First-principles data

Task: estimate the DFT (r2SCAN) result for cubic Cr4InMnS8 (F-43m, No. 216) (evaluated at temperature T = 600 K).
Answer: wavenumber below which modes carry 50% of the heat in a polycrystal with 100 nm grains 65 cm⁻¹ and wavenumber below which modes carry 90% of the heat in a polycrystal with 100 nm grains 177 cm⁻¹

Task: estimate the r2SCAN+U result for monoclinic CrF6Li2 (P2_1/c, No. 14) (evaluated at temperature T = 300 K).
Answer: wavenumber below which modes carry 50% of the heat in a polycrystal with 100 nm grains 84 cm⁻¹ and wavenumber below which modes carry 90% of the heat in a polycrystal with 100 nm grains 267 cm⁻¹

Task: estimate the r2SCAN+U result for monoclinic Fe2MoO4 (C2/m, No. 12) (evaluated at temperature T = 600 K).
Answer: wavenumber below which modes carry 50% of the heat in a polycrystal with 100 nm grains 90 cm⁻¹ and wavenumber below which modes carry 90% of the heat in a polycrystal with 100 nm grains 192 cm⁻¹

Q: What does DFT (r2SCAN) give for orthorhombic O5Sc2Ti (Cmcm, No. 63) (evaluated at temperature T = 300 K)?
A: The wavenumber below which modes carry 50% of the heat in a polycrystal with 100 nm grains is 116 cm⁻¹ and the wavenumber below which modes carry 90% of the heat in a polycrystal with 100 nm grains is 323 cm⁻¹.

Q: What does DFT (r2SCAN) give for PbAs2O4 (P21/c) (at 300 K)?
A: The wavenumber below which modes carry 50% of the heat in a polycrystal with 100 nm grains is 29 cm⁻¹ and the wavenumber below which modes carry 90% of the heat in a polycrystal with 100 nm grains is 380 cm⁻¹.

Task: estimate the DFT (r2SCAN) result for monoclinic CeHo3S6 (P2_1/m, No. 11) (evaluated at temperature T = 300 K).
Answer: wavenumber below which modes carry 50% of the heat in a polycrystal with 100 nm grains 57 cm⁻¹ and wavenumber below which modes carry 90% of the heat in a polycrystal with 100 nm grains 112 cm⁻¹

Q: What does r2SCAN+rVV10 give for I-Cu2S4W (evaluated at temperature T = 300 K)?
A: The wavenumber below which modes carry 50% of the heat in a polycrystal with 100 nm grains is 57 cm⁻¹ and the wavenumber below which modes carry 90% of the heat in a polycrystal with 100 nm grains is 111 cm⁻¹.

Q: What does DFT (r2SCAN) give for gamma0-Li2O4SiZn (evaluated at temperature T = 300 K)?
A: The wavenumber below which modes carry 50% of the heat in a polycrystal with 100 nm grains is 81 cm⁻¹ and the wavenumber below which modes carry 90% of the heat in a polycrystal with 100 nm grains is 189 cm⁻¹.

Q: What does r2SCAN+rVV10 give for orthorhombic K2Pd3Se4 (Fddd, No. 70) (evaluated at temperature T = 300 K)?
A: The wavenumber below which modes carry 50% of the heat in a polycrystal with 100 nm grains is 44 cm⁻¹ and the wavenumber below which modes carry 90% of the heat in a polycrystal with 100 nm grains is 104 cm⁻¹.

Q: What does DFT (r2SCAN) give for ZnPtO3 (R-3) (at 600 K)?
A: The wavenumber below which modes carry 50% of the heat in a polycrystal with 100 nm grains is 73 cm⁻¹ and the wavenumber below which modes carry 90% of the heat in a polycrystal with 100 nm grains is 189 cm⁻¹.

Task: estimate the r2SCAN+U result for triclinic CaO7P2V (P-1, No. 2) (evaluated at temperature T = 300 K).
Answer: wavenumber below which modes carry 50% of the heat in a polycrystal with 100 nm grains 101 cm⁻¹ and wavenumber below which modes carry 90% of the heat in a polycrystal with 100 nm grains 264 cm⁻¹

Task: estimate the DFT (r2SCAN) result for orthorhombic O6ScY3 (Cmc2_1, No. 36) (evaluated at temperature T = 300 K).
Answer: wavenumber below which modes carry 50% of the heat in a polycrystal with 100 nm grains 78 cm⁻¹ and wavenumber below which modes carry 90% of the heat in a polycrystal with 100 nm grains 240 cm⁻¹